Computed values

CsUNpO6 (space group Imma) by DFT-r2SCAN → NN U–O separation 2.06 Å, NN Np–O separation 2.09 Å, NN Cs–O separation 3.40 Å
TiTaRh2 (space group P4/mmm) by DFT-r2SCAN → Ti 3d projected DOS at the Fermi level (states/eV per Ti atom) 0.39, Ta 5d projected DOS at the Fermi level (states/eV per Ta atom) 0.50, Rh 4d projected DOS at the Fermi level (states/eV per Rh atom) 0.28
BaSb2Te4 (space group Cmcm), Sb-121 Mossbauer data by r2SCAN+rVV10 → δ(Sb) relative to InSb -6.45 mm/s, antimony nuclear quadrupole coupling e²Qq 2.41 mm/s, principal EFG component V_zz at the Sb site -5.49 ×10²¹ V/m², electric field gradient asymmetry η at the antimony nucleus 0.20
Na2Zn2O3 (space group P2_1/c) by DFT-HSE06 → theoretical bandgap 2.72 eV
LiAgPbCl6 (space group P-31c) by r2SCAN+rVV10 → volume per atom 23.6 A^3/atom
C5H8ClN3 (space group C2/m) by r2SCAN+rVV10 → Cl 3p electron count per atom (filled states) 5.7, occupied Cl 3p band center relative to the valence band maximum -1.50 eV
Ta2Rh3 (space group Fdd2) by DFT-r2SCAN → ε_2 at 3 eV excluding the intraband (Drude) term 25, ε_2 at 5 eV excluding the intraband (Drude) term 14
MgCoGe2O6 (space group P-1) by DFT-HSE06 → theoretical smallest valence-to-conduction band separation at the same k-point 3.34 eV
BaMg3(CO3)4 (space group R32) by r2SCAN shifted to the HSE06 gap → ordinary refractive index at 589 nm 1.71, refractive index along the c axis at 589 nm 1.55
TiFeP (space group P2_1/m) by DFT-r2SCAN → saturation magnetization 0.15 T, spin polarization P at the Fermi energy -25 %
NbMnRuAl (space group F-43m) by DFT-r2SCAN → Re ε_r at 633 nm wavelength 9.7, Im(ε) at 633 nm 23
Sr8Ni (space group Fm-3m) by DFT-r2SCAN → mean Bader effective charge Q_B of Sr 0.36 e, mean Bader effective charge Q_B of Ni -2.89 e
Gd4TiO4Se4 (space group C2/m) by DFT-r2SCAN → magnetic moment 0.00 Bohr magnetons per atom
Tl2AgHgCl6 (space group C2/m) by r2SCAN+rVV10 → occupied Hg 5d band center relative to the valence band maximum -6.21 eV, Cl 3p electron count per atom (filled states) 5.5, occupied Cl 3p band center relative to the valence band maximum -2.34 eV
La3Mg4Ge4 (space group Immm) by DFT-r2SCAN → bare plasma frequency ω_pl 2.40 eV, rms electron group velocity at E_F 3.46 ×10⁵ m/s, bulk resistivity × electron mean free path 35.3 ×10⁻¹⁶ Ω m², minimum plasma frequency 2.20 eV, ħω_p (max) 2.64 eV, ρλ product along the best axis 32.1 ×10⁻¹⁶ Ω m²
AsSe2 (space group C2/m) by r2SCAN+rVV10 → in-plane effective electron mass m*_e,∥ 0.23 mₑ, m*_DOS (electrons) 0.80 mₑ, conduction band effective density of states N_c at room temperature 1.8e+19 cm^-3, splitting between the lowest and second-lowest conduction bands 0.07 eV, hole effective mass 0.27 mₑ, in-plane hole effective mass 0.18 mₑ
CsEuFeO3 (space group Cmcm) by r2SCAN+U → NN Fe–O separation 1.88 Å, NN Eu–O separation 2.41 Å, NN Cs–O separation 3.21 Å
Rb2K3PuO6 (space group C2/m) by DFT-r2SCAN → site-resolved magnetic moment (Pu) 1.20 Bohr magnetons
Sr2Mg3Bi4 (space group Cmce) by r2SCAN+rVV10 → NN Mg–Bi separation 2.90 Å, NN Sr–Bi separation 3.46 Å
Nd2B5 (space group C2/c) by DFT-r2SCAN → Nd 5d projected DOS at the Fermi level (states/eV per Nd atom) 0.54, B 2p projected DOS at the Fermi level (states/eV per B atom) 0.10
Ni2Be4Si (space group P6_3mc) by DFT-r2SCAN → lightness (L*) 80, CIELAB a* -2, CIELAB b* 5, CIELAB chroma C* 5
C11H7N (space group P21) by r2SCAN+rVV10 → theoretical smallest valence-to-conduction band separation at the same k-point 2.79 eV
CaPtAl2Si (space group I4mm) by DFT-r2SCAN → density of states at the Fermi level with spin-orbit coupling 0.26 per eV per atom, E_coh (SOC) 4.68 eV/atom
Ba2MnRhO6 (space group Fm-3m) by DFT-r2SCAN → average manganese spin moment with its induced spin polarisation included 5.3 Bohr magnetons